Calculated properties

At the PBEsol level, rhombohedral CdScSbS (R3m) (remark: without LO-TO splitting) shows a maximum zone-center phonon frequency (no LO-TO splitting) of 341 1/cm. At the r2SCAN+D3(BJ) level, orthorhombic C6H2Br2N2O (P212121) (at a pressure of 2 GPa) shows a longest N–neighbour distance in the first coordination sphere of 1.365 angstrom and a volume change of -11.15 %. According to PBEsol, tetragonal ordered Sr0.5Ca0.5Cu2O2 (I-4m2) (+2.25% shear deformation between [100] and [001]) has a directionally averaged hole effective mass (harmonic mean) of 0.591 mₑ, a strain energy of 0.497 meV per atom and a τ_shear of 0.576 GPa. According to r2SCAN, cubic Cu2MnGa (Fm-3m) (uudd state) has a magnetization M of 0.0 Bohr magnetons per atom. According to r2SCAN, tetragonal CoPd4In5 (P4/mmm) (remark: doubtful: it includes the strain energy of another functional's geometry) has a ΔEf of -0.4 eV/atom. At the HSE06+D3(BJ) level, C6Al2Cl10N2S4 (P-1) (at 2 GPa) shows a calculated electronic band gap of 1.5 eV. At the HSE06+D3(BJ) level, triclinic ordered Zr0.5Ti0.5Se3 (P-1) (in the ZrTiTe6 lattice) shows a calculated lowest direct bandgap of 1.244 eV. At the PBEsol level, orthorhombic AgFeSnSe4 (Imma) shows a magnetization M of 0.1 Bohr magnetons per atom. According to GFN1-xTB (tight binding), orthorhombic In5B2P5As2 (Imm2) has a volume of 22 A^3/atom. At the WC level, TaFeAs (P-62m) shows a magnetization M of 0.2 Bohr magnetons per atom. According to EV93, hexagonal La3MnSb5 (P63/mcm) has a N(E) within ~0.4 eV of EF of 0.486 states/eV per atom, a spin polarisation near the Fermi level of 21.16 % and a highest spin moment of any atom of 3.368 μB. At the PBEsol+DMFT level, tetragonal CrPt (P4/mmm) (ε_[001] = -3%, uniaxial) shows a calculated electronic band gap of 0.0 eV. According to rSCAN, monoclinic SrSbO3 (C2/m) has a volume of 14 A^3/atom. According to HSE06, Al3GaO4 (C2) has a unit cell dimension a of 4.995 angstrom, a unit-cell parameter b of 8.290 angstrom, a cell parameter along the c axis of 4.998 angstrom, a mass per unit volume of 3.473 g/cm3, an average nearest-neighbor distance of 1.891 angstrom and a β (conventional cell) of 97.33 deg. According to r2SCAN, cubic SrHfGe2O6 (F-43m) (in the SrHfPb2O6 lattice) (remark: doubtful) has an electron effective mass m* of 0.44 mₑ. At the r2SCAN level, SrPt2Zn3 (C2/m) shows a minimum nearest-neighbour distance for Pt of 2.492 angstrom. At the PBEsol level, monoclinic ordered Mg0.25Cd0.75Te (Pc) shows a calculated electronic band gap of 1.0 eV. According to SOGGA11, CaMn2P2 (I4/mmm) (spins alternating (110) planes) (remark: doubtful: it includes the strain energy of another functional's geometry) has an energy relative to the FM-initialized state of 31.99 meV per Mn atom. According to MACE-MPA-0 (machine-learned potential), orthorhombic MgSc3Se (Cmmm) has a shear modulus (VRH average) of 20.82 GPa, a polycrystalline Young's modulus (Hill) of 55.90 GPa, a Poisson's ratio νH in the Hill approximation of 0.342, a longitudinal sound velocity vl (polycrystalline) of 5.205 km/s, a transverse sound velocity vt of the polycrystalline aggregate of 2.548 km/s and a θD from the mean sound velocity of 292.7 K. At the PET-OMat-S (machine-learned potential) level, orthorhombic Hf4Fe3Co (Pmmm) (remark: without LO-TO splitting) shows a maximum zone-center phonon frequency (no LO-TO splitting) of 204 1/cm. According to PBEsol, tetragonal ordered Mg0.4Hg0.6Se (I-4m2) has a lowest zone-center optical phonon frequency (negative if imaginary) of 21.52 1/cm, a lowest photon energy hν with α ≥ 10 μm⁻¹ of 1.800 eV, a reflectivity R(λ = 589 nm) of 31.35 %, a refractive index at 589 nm of 3.291, an optical extinction coefficient at a wavelength of 589 nm of 0.872 and a refractive index at 193 nm of 2.126. According to r2SCAN, rhombohedral Zr2AuGa3 (R-3m) ((11-20) in-plane biaxial strain of +1.2%) has a volume of 18 A^3/atom. At the rMS-RPBEl level, orthorhombic Ta2Mn2Cr3Ru (Pmmm) (remark: doubtful) shows a N(E) within ~0.2 eV of EF of 0.535 states/eV per atom, a spin polarisation near the Fermi level of 68.35 % and a highest spin moment of any atom of 3.481 μB. At the SOGGA11 level, rhombohedral Mn2Ni3 (R-3m) (remark: doubtful: it includes the strain energy of another functional's geometry) shows a ΔEf of 0.1 eV/atom. At the PBEsol level, AgNiAl2 (Pmma) shows a N(E) within ~0.2 eV of EF of 0.304 states/eV per atom. At the HSE06 level, TiSSe (I212121) (+2% uniaxial strain along [010], other dimensions held) shows a calculated electronic band gap of 1.7 eV. According to GLLB-SC, orthorhombic TlPbI2Br (Pmmm) (at a pressure of 1.5 GPa) has an electron effective mass m* of 0.59 mₑ. At the r2SCAN level, ScTiMn4 (F-43m) (spins up-up-down-down) shows a calculated electronic band gap of 0.0 eV. At the r2SCAN+rVV10 level, monoclinic CrPt3Se8 (C2/m) shows a magnetization M of 0.2 Bohr magnetons per atom. According to HSE06, tetragonal Li4UO5 (I4/m) ((001) in-plane biaxial strain of +1.5%) has a calculated electronic band gap of 4.1 eV. At the HSE06 level, monoclinic Pb6S5 (C2/m) shows a calculated electronic band gap of 0.0 eV. According to PBEsol, MgZnGeSiAs4 (I-4) (-1.2% uniaxial strain along [110]) has a strain energy of 0.906 meV per atom and an applied uniaxial stress (σ > 0 for tension) of -1.030 GPa.